Calculated properties

According to DFT-HSE06, Sr on Hf's site next to interstitial H in monoclinic HfO2 in P21/c (in its lowest form at each charge) (remark: the pair may not be bound; not checked against measurements) has a charge-state transition level (-/3-) referenced to the VBM of 4.49 eV, a d(ET − EV)/dp, -1/-3 level of 9 meV/GPa and a d[EC − ε(-1/-3)]/dP of -8 meV/GPa.

According to ωB97X-D3(BJ), the ligand-exchange pathway from ZrF4 + SiH2Cl2 to ZrHF3 + SiHCl2F in the gas phase has a singlet TS entropy with respect to the isolated reactants (step 1 of 2, 298 K, 1 bar) of -166.5 J/(mol K) and a ΔE_ZPE (separated reactants → transition state of singlet step 1 of 2) of 4.7 kJ mol⁻¹.

According to DFT-HSE06, Ag on Be's site in wurtzite BeO in P63mc (with the pure elements as reservoirs) (remark: not checked against measurements) has a midgap formation energy of 7.82 eV, a defect charge state q (EF at midgap) of -1 e, an E_f(q = +2, EF = E_VBM) of 7.84 eV, an E_f(q = +1, EF = E_VBM) of 8.13 eV, an E_f(q = 0, EF = E_VBM) of 9.77 eV and an E_f(q = -1, EF = E_VBM) of 12.61 eV.

At the r2SCAN-D4//ωB97X-D3(BJ) level, the gas-phase dissociation Co(iPr-amd)2 → Co(iPr-amd) + iPr-amd (iPr-amd: N,N'-diisopropylacetamidinato) (remark: not checked against measurements) shows a BDE(0 K) of 4.11 eV.

According to HSE06-D3//r2SCAN+rVV10, benzene adsorbed on Si(111), with one H on each top Si atom (undissociated, 0.87 molecules/nm²) (remark: not checked against measurements) has an adsorption energy, negative when adsorption is favourable of -0.43 eV.

According to DFT-PBEsol, a manganese dopant on a gallium site (Mn_Ga) in wurtzite GaN in P63mc (q = +2, 2 unpaired spins) (remark: from a small supercell, whose images affect the defect strongly) has a Mn-N bond length (4 nearest N atoms) of 1.81 Å and a Mn–N stretching force constant for the 4 nearest N neighbors of 11.6 eV/Å².

At the rev-vdW-DF2//r2SCAN+rVV10 level, the ligand transfer F* + BBr3 → Br* + BFBr2, which hands Br to a top Al atom (originally bonded to 6 F) on α-AlF3(01-12), six-coordinated site (1.92 nm² surface cell) (remark: r2SCAN+rVV10 missed its lab check on barriers) shows a reaction barrier with respect to the adsorbed reactant of 0.56 eV, a transition-state energy relative to the separated reactants of -0.28 eV and a reverse barrier height referenced to the adsorbed products of 0.77 eV.

At the r2SCAN+rVV10 level, the etch step (*Ge)SiH3 + H2O(g) → *GeH + SiH3(OH)(g) (H2O breaking the last Si-Ge back bond) on Ge(111), with one H on each top Ge atom (1.25 nm² cell) (remark: its k-points omit Γ, so the gap may be too wide) shows a lowest unoccupied energy level of the slab relative to vacuum after the reaction step and removal of any gaseous product of -3.20 eV.

According to rev-vdW-DF2, the bond-breaking step HCHO* → CH2* + O* on chlorine-precovered rhodium (111), 6.0 Cl nm⁻² (surface cell area 1.01 nm²) has a C–O distance in the transition state, breaking bond of 2.15 Å, an absolute value of the transition-state imaginary frequency, frozen slab of 381 1/cm, a Q_ads^TS (Bader, net) of -0.62 e and a ZPVE correction to the forward barrier height of -0.07 eV.

According to DFT-r2SCAN, a tantalum dopant on a tungsten site (Ta_W) in WN in Pm-3m has a Bader charge on Ta of 1.83 e, a Ta site moment, m(Ta) of 0 Bohr magnetons, a V_rel of 1.6 Å^3 and a shortest Ta-N interatomic distance of 2.08 Å.

According to r2SCAN+rVV10, the reaction O-ZnCl* + H2O → O-Zn(OH)* + HCl (co-reactant's ligand exchange; following O-H* + ZnCl2 → O-ZnCl* + HCl; the grafted Zn is bonded to one O and one OH of the surface) on OH-terminated amorphous InGaZnO4 (6.9 OH nm⁻²) (1.16 nm² supercell) (remark: one patch of a glass that a learned potential made) has a Δμz per cell (z outward, surface after the step minus surface before, any gaseous product removed) of 0.30 e Å.

At the DFT-HSE06 level, N on O's site next to a vacancy of Y in cubic Y2O3 in Ia-3 (charge -3, spin 1/2, on the Y site with 6 O at a mean 2.28 Å, about C1 symmetry, nucleus: N with 3 Y at 2.22 to 2.31 Å, part of the defect and with the most spin) shows a principal component of A(¹⁴N) with the smallest absolute value of -18.8 MHz, a ¹⁴N A-tensor eigenvalue of intermediate magnitude of -19.5 MHz, a principal ¹⁴N hyperfine coupling constant of largest magnitude of 88.7 MHz and a core-polarization contribution to the ¹⁴N isotropic hyperfine coupling constant of -36.7 MHz.